Calculated properties

The Si-N pair (Si on Al's site and interstitial N) in Al in Fm-3m (108-site supercell, 3.34 Å apart, sharing 2 host neighbours, N beside 4 Al) was studied in DFT (r2SCAN), where its change in relaxation volume upon pair formation equals -0.1 Å³, its largest displacement among the host lattice atoms equals 0.14 Å, its Si Bader charge equals -1.66 e, its shortest Si-Al interatomic distance equals 2.75 Å, its off-centre shift of silicon relative to its lattice site equals 0.07 Å and its N Bader charge equals -2.46 e.
Migration of the boron interstitial in zircon-type ZrSiO₄ (path: the lowest for long-range travel along one line, charge +3) was studied in DFT (r2SCAN) (remark: not checked against measurements), where its E_mig equals 0.53 eV, its pressure derivative of the migration barrier, dE_m/dP equals 1.8 Å³, its ∂Em/∂ε_biax in the (001) plane, tensile strain positive equals -56 meV/%, its lowest (signed) strain coefficient of the migration energy among orientations, under uniaxial tension along [100] equals -36 meV/% and its (∂Em/∂ε)_max over orientations, uniaxial stress along [100], tension positive equals -18 meV/%.
Interstitial Au in monoclinic HfO2 in P21/c (in its lowest form at each charge) was studied in DFT (r2SCAN) (remark: not checked against measurements), where its defect relaxation volume in charge state +3 at EF = E_VBM equals 14.2 Å³, its relaxation volume for q = +3, EF at the CBM equals 16.8 Å³, its change in formation energy per unit tensile biaxial strain in the (001) plane for charge state +3 with the Fermi level at the valence band maximum equals -258 meV/% and its dE^f/dε under [100] uniaxial tension, charge state +3, EF = EV equals -70 meV/%.
The reaction SiH3CH3(g) → SiH3* + CH3* (dissociative adsorption) at the two atoms of one dimer (bare Ge and bare Ge) on otherwise H-covered Si(001)-2×1 (2.36 nm² cell) was studied in transition-state theory on ωB97M-V//r²SCAN+rVV10 with a CCSD(T) cluster correction (remark: r2SCAN+rVV10 missed its lab check on barriers), where its log10(rate/s⁻¹) per free site from the gas at 1 Torr, 400 °C equals -6.5, its log10(rate/s⁻¹) per free site from the gas at 1 Torr, 600 °C equals -4.5, its log10(rate/s⁻¹) per free site from the gas at 1 Torr, 800 °C equals -3.2, its log10(rate/s⁻¹) per free site from the gas at 1 Torr, 1000 °C equals -2.3, its log10 k_ads→TS (k in s⁻¹) at 400 °C equals 0.8 and its log10 k_ads→TS (k in s⁻¹) at 600 °C equals 3.4.
Within BEEF-vdW on rev-vdW-DF2 geometries, an ordered monolayer of the carboxylic acid C9H18O2 (R-COOH → RCOO* + ½ H2, R = octyl) on bare (110)-oriented tantalum surface (Γ = 3.72 molecules nm⁻², 2/cell) (remark: not checked against measurements) is found to have a WF of the uncoated surface of 5.01 eV.
ZrO₂ (polar orthorhombic Pca2₁) doped with Pr on 6.25% of the cation sublattice and charge-balanced by vacancies on 1.56% of O sites (no applied stress, one SQS realization with cell contents Zr₃₀Pr₂O₆₃) was studied in DFT (r2SCAN) (remark: not checked against measurements), where its average high-frequency dielectric constant ε∞ equals 4.98.
Within PBE0-D3(BJ)//ωB97X-D3(BJ), the gas-phase dissociative ionization e⁻ + AlH2(OEt) → AlH2⁺ + OEt + 2 e⁻ (remark: not checked against measurements; a structure keeps a stray imaginary mode) is found to have a thermochemical onset at 0 K of 11.84 eV.
the Σ21 [112̄] symmetric tilt grain boundary with a (42̄1) boundary plane in fcc silver was studied in DFT (r2SCAN), where its r_void,max (void center to nearest nucleus) equals 2.29 Å.
Within r²SCAN+rVV10, the reaction Si-Si + H2O → Si-OH + H-Si of one molecule with one Si-Si bond in a-SiOₓ (x = 1.75, Si₄₀O₇₀ model) (at one 2.35 Å bond picked for a low product and as typical, with the attacked Si bonded to 3 O and 1 Si, and the leaving Si to 3 O and 1 Si at angles of 102°, 103° and 132° to the bond, with the molecule beside it, before it reacts) (remark: the glass is a bond-switching model) is found to have a distance d between the Si at the site of attack and the leaving Si of 2.34 Å, a Si(attacked)–O(molecule) distance of 3.33 Å, an O(molecule)–H(transferred) distance of 0.97 Å and an internuclear distance r from the migrating H to the leaving-group Si of 3.36 Å.
the Ni vacancy on Ni/Si-terminated δ-Ni2Si(001) (ideal bulk truncation, energetically most favorable termination) was studied in DFT (r2SCAN) (remark: this method missed its lab check on pure metals' adatoms; a lower form of the defect may exist; this ideal face wouldn't be stable in equilibrium), where its energy barrier to migration parallel to [010] equals 0.81 eV and its Arrhenius activation energy for diffusion (formation + migration) in direction [010], stoichiometric material at 300 °C equals 1.26 eV.
Within r²SCAN+rVV10, H-covered InP(110) at a coverage of 1.4 H atoms/nm², starting from the clean surface (cell area 1.47 nm²) is found to have a number of back bonds broken in the simulation cell of 0.0.
SiF₄ adsorbed on bare TiSi₂(001), Strukturbericht type C54 (adsorbed without dissociation, 0.64/nm²) was studied in optB88-vdW (remark: not checked against measurements; the thin slab distorts; the surface is metastable, as it has a lower form; a bond of the surface opens), where its adsorption energy (negative if bound) equals -1.53 eV.
fcc Al(111) under a thin melt-quenched TiN layer (layer of 43 atoms per nm², mean of 2 samples, 111 Å² surface cell) was studied in r²SCAN + Boltzmann transport (remark: this method missed its lab check; a learned potential made the layer; so thin a layer can crystallize, which makes the result depend on the cell), where its diffusivity of surface scattering, 1 - p (0 if perfectly specular) equals 0.942 and its Δρ·d per surface, thick-film limit equals 8.92 μΩ cm nm.
the appearance of O⁺ from gaseous NbOBr₃ under electron impact (co-products: NbBr₃ + 2 e⁻) was studied in PBE0-D3(BJ)//ωB97X-D3(BJ) (remark: not checked against measurements), where its thermochemical onset at 0 K equals 21.10 eV.
Within ωB97M-V//ωB97X-D3(BJ), gaseous HfCl(OH)3 (name: chlorotrihydroxohafnium) (remark: not checked against measurements) is found to have a vertical ionization potential of 11.15 eV and an IP_ad of 10.62 eV.
HfO₂ (polar orthorhombic Pca2₁) doped with Mg on 3.12% of the cation sublattice and charge-balanced by vacancies on 1.56% of O sites ((111) layer under equibiaxial strain of -1%, one Hf₃₁MgO₆₃ special quasi-random cell, domain-wall-free polarization reversal through the tetragonal phase) was studied in DFT (r2SCAN) (remark: not checked against measurements), where its ferroelectric switching energy barrier equals 69.9 meV per formula unit, its relative energy of the reversed state (initial state = 0, dopants not redistributed) equals 11.0 meV per formula unit and its ferroelectric polarization Ps along c, half of the total reversal 2P_s equals 50.1 μC/cm2.
substitutional defect (NO)_Te in an unsupported 2H-MoTe₂ monolayer was studied in hybrid DFT (HSE06) (remark: such sites, shapes and spins missed their lab check), where its overall spin moment when the charge is +1 equals 0.0 Bohr magnetons and its overall spin moment when the charge is 0 equals 1 Bohr magnetons.
adsorbed NH + adsorbed O → adsorbed OH + adsorbed N over W(110) was studied in rev-vdW-DF2, where its transition-state N–H bond length for the bond being broken equals 1.38 Å, its dTS(H-O), forming bond equals 1.21 Å, its transition-state imaginary-mode wavenumber with immobile slab atoms, sign dropped equals 1507 cm⁻¹, its net Bader charge of the adsorbate at the transition state equals -1.96 e and its zero-point energy correction to the forward activation energy equals -0.12 eV.
Within DFT (LDA), wurtzite ZnO with Mg on 75% of the cation sites (stress-free, one quasi-random Mg36Zn12O48 cell, single domain) (remark: the same calculation in r2SCAN+rVV10 missed its lab check) is found to have a piezoelectric charge constant d33 of 27.5 pm/V, a piezoelectric charge constant d31 of -11.3 pm/V, a piezoelectric charge constant d15 of -8.5 pm/V and a substrate-clamped piezoelectric response d33,f along c of 11.64 pm/V.
Within r²SCAN+rVV10, the reaction HfCl4 → HfCl3* + Cl* (dissociative adsorption) on bare α-quartz SiO2(0001), closed by siloxane bridges (1.44 nm² cell) (remark: this method missed its lab check on barriers; a lower path may exist; may be largely strain; the saddle may be that of another motion) is found to have a surface reaction barrier from the adsorbed reactant, E_act of 4.04 eV, a transition state energy with respect to the isolated reactants of 3.64 eV, a reverse reaction barrier of 0.56 eV and an overall energy barrier (largest rise from any state to a later one) of 4.04 eV.
The nitrogen interstitial in wurtzite zinc monoxide (charge +2, spin 1/2, about Cs symmetry, nucleus: O with 4 Zn at 1.93 to 1.97 Å, 2.71 Å from the atom with the most spin, mean of 2 alike) was studied in PBEsol on HSE06 geometries (remark: this charge is never the stable one), where its Fermi contact hyperfine coupling a_iso of ¹⁷O equals -2.75 MHz, its electron–nuclear dipolar coupling constant T for ¹⁷O (A∥ = A_iso + 2T) equals -1.60 MHz and its Voronoi spin population of the atom equals 0.009 electrons.
The band of the antisymmetric C-H stretch of CH2 bonded to C and N (the lower in wavenumber of 2 such; one mode per cell) at the reacting site after the step Hf(NEtMe)4 → Hf(NEtMe)3* + NEtMe* on clean silicon (100) surface with p(2×2) dimer buckling (simulation cell of 1.2 nm²) was studied in DFT-PBEsol (remark: not checked against measurements; the product may have lower forms), where its IR band intensity per simulation cell (electric field along the surface normal) equals 18 km/mol.
An O atom (bonded to 1 In, 1 Ga and 1 Zn; 3.27 Å from the defect) at interstitial H (charge +1; as a hydroxyl; nearest metals Zn at 2.3 Å, Ga at 2.4 Å, Ga at 2.7 Å, Zn at 2.8 Å and Zn at 3.2 Å) in amorphous In-Ga-Zn oxide (In:Ga:Zn = 1:1:4) was studied in DFT (r2SCAN) (remark: such values missed their lab check; a learned potential made the glass; includes a lasting rearrangement of the glass), where its ¹⁷O NMR quadrupolar coupling parameter C_Q equals 5.60 MHz and its EFG asymmetry parameter η equals 0.09.
An O atom (of a hydroxyl; neighbours Ga at 1.94 Å (which has 4 O), Zn at 1.98 Å (4 O); H at 1.000 Å; 1.0 Å from the defect) at interstitial H (charge -1; as a hydroxyl; nearest metals Ga at 2.3 Å, Zn at 2.4 Å, Zn at 2.7 Å, Ga at 2.8 Å and In at 2.9 Å) in underdense amorphous InGaZnO₄ of density 5.53 g/cm³ was studied in r²SCAN ΔSCF (remark: a learned potential made the glass; metals trap two of the electrons, and in HSE06 such forms are almost never as stable as charge +1; without the cell's charged background, about 0.2 eV higher per unit of positive charge), where its O 1s core-level shift (CLS) from the mean O binding energy in the pristine film equals 1.11 eV.
Within rev-vdW-DF2, the (110) surface plane of tantalum trialuminide in I4/mmm (outer planes as cut: Al2/AlTa/Al2/AlTa at depths of 0.0/1.4/2.7/4.1 Å, axes: 3.8 × 3.8 × 8.6 Å) (remark: not checked against measurements) is found to have a workfunction of 4.0 eV. Experimentally, Al3Ta (phase not stated) has a work function of 3 eV (1500 K, approximate).
IrO(CH₂CHCH₂)* → IrO* + CH₂CHCH₂* on Ir(211) was studied in optB88-vdW//rev-vdW-DF2 (remark: this method puts whole depositions too far uphill), where its reaction energy with each species adsorbed separately equals -1.03 eV.
Within RPBE at r²SCAN's lattice, a complex of the nitrogen interstitial and the nitrogen interstitial in 4H-carborundum in P6₃mc (4H polytype, charge 0, C1 symmetry, local vibrational mode: the 2nd highest of 5 found about its light atoms, shared by the defect's N and N) is found to have a harmonic vibrational frequency of 1228 cm⁻¹.
Within DFT (r2SCAN), Ta at a Σ = 13 (431)[1̄11] symmetric tilt GB in body-centred cubic Mo (Mo-site substitution, d = 2.9 Å from the GB plane, GB area per solute 1.01 nm²) (remark: this method missed its lab check) is found to have a dopant or impurity segregation energy, bulk Mo substitutional site as zero (negative if trapped) of 0.11 eV.
Within r²SCAN+rVV10//rev-vdW-DF2, Co(acac)3 adsorbed on Al/Co-terminated CoAl(110) (acac: acetylacetonate) (remark: the same calculation in rev-vdW-DF2 missed its lab check on binding energies; the slab's lower magnetic state isn't used) is found to have an adsorption Gibbs free energy ΔG_ads(T, p) at T = 200 °C and p = 10 Pa, harmonic approximation of -1.06 eV, an adsorption Gibbs free energy ΔG_ads(T, p) at T = 300 °C and p = 10 Pa, harmonic approximation of -0.68 eV and an adsorption Gibbs free energy ΔG_ads(T, p) at T = 400 °C and p = 10 Pa, harmonic approximation of -0.30 eV.
Within DFT (r2SCAN), the Mn_Al substitutional defect at the coincidence interface between Al₃Sc(111) and O-terminated SiO₂(0001) (α-quartz) (optimal segregation site, A = 0.87 nm² per solute, coincidence lattice of 3:4 surface meshes, azimuthal rotation 30°, SiO₂ strained by 1.7% and 1.7%) (remark: an idealized interface, with no sites tried inside the SiO2; the partner has distorted; a lower structure may exist) is found to have a closest Mn-Al separation at the solute atom of 2.56 Å, a closest Mn-Sc separation at the solute atom of 2.89 Å, an atomic magnetic moment of the Mn solute, Hirshfeld partitioning of 3.63 Bohr magnetons and a site volume of the Mn solute from Voronoi tessellation of 17.6 Å³.
an added Al atom in a-Ti₃₈B₂₅N₃₇ (starting positions at the largest voids, after relaxation, mean over sites) was studied in DFT (r2SCAN) (remark: this method missed its lab check; a learned potential made the glass; some hops end in hardly any well; other atoms move most in some hops; single hops understate the barrier to diffusion), where its smallest single-jump activation barrier equals 1.74 eV and its E_sol(TS) of the lowest-barrier hop, ref. bulk Al equals 1.75 eV.
an adatom of Au on free-standing monolayer arsenene (buckled honeycomb) was studied in hybrid DFT (HSE06) (remark: not checked against measurements), where its binding energy of the free neutral atom to the sheet (positive if bound) equals 1.15 eV.